DFT results

| Compound | Space group | Case | Functional | Remark | Result |
|---|---|---|---|---|---|
| InGaS3 | Cmc2_1 | native S interstitial | hybrid DFT (HSE06) | - | transition level above valence band (+2/+1) 0.69 eV; transition level below conduction band (+2/+1) 2.08 eV; transition level above valence band (+1/0) 0.92 eV; transition level below conduction band (+1/0) 1.85 eV; transition level above valence band (0/-2) 2.62 eV; transition level below conduction band (0/-2) 0.15 eV |
| ZnBeTe2 | Pmn2_1 | Ho on the Zn site, in the growth that favours it most | r2SCAN+rVV10 with HSE06 band edges | further charges may be stable | formation energy with Fermi level in mid gap 2.46 eV |
| HoFe2Ge2(001) slab | I4/mmm | outermost layer a half layer of Ho, subsurface Ge | DFT (r2SCAN) | - | tensile surface stress averaged over directions 1.7 N/m |
| SnTe | Pnma | In on the Sn site, in the growth that favours it most | r2SCAN+rVV10 with HSE06 band edges | - | formation energy with Fermi level at valence band top (charge +1) 0.89 eV; formation energy with Fermi level at valence band top (charge 0) 0.62 eV; formation energy with Fermi level at valence band top (charge -1) 0.62 eV |
| Sn5O6 | P2_1/c | - | r2SCAN+rVV10 | - | nearest neighbours (Sn–O) 2.06 Å |
| SrCa3O4 | Pm-3m | O vacancy, site 3d at 0.5 0 0 | r2SCAN with HSE06 band edges | further charges may be stable | unpaired electrons (charge +2) 0.00; unpaired electrons (charge +1) 1; unpaired electrons (charge 0) 0.00 |
| Ti6Pb2O(0001) slab | P-3m1 | outermost layer Pb, subsurface 3 Ti | DFT (r2SCAN) | - | work function 4.1 eV |
| HgZn2Se3 | Cc | vanadium on the Zn site, site 4a at 0.0 0.42 0.0, in the growth that favours it most | r2SCAN+rVV10 with HSE06 band edges | further charges may be stable | formation energy with Fermi level in mid gap 0.77 eV |
| CuAsO4 | C2/m | Co on the Cu site, in equilibrium with the phases into which the crystal would decompose | r2SCAN+rVV10 with HSE06 band edges | further charges may be stable | formation energy with Fermi level in mid gap 0.64 eV |
| CaLaPtGe2 | C2/m | neutral Pt vacancy, Pt-rich | DFT (r2SCAN) | - | unrelaxed formation energy 2.38 eV; change of net moment 0.0 μB |
| melilite-type Sr2MgSi2O7 | - | Mg–Si antisite pair, charge: 0 | DFT (r2SCAN) | - | energy to exchange two nearby atoms 2.79 eV |
| Sr2Cu2O5 | Pbam | dilute Rh solute | DFT (r2SCAN) | it replaces Cu | heat of solution at saturation 0.25 eV; change of volume 7.9 Å³ per solute atom; solute moment 1.0 μB |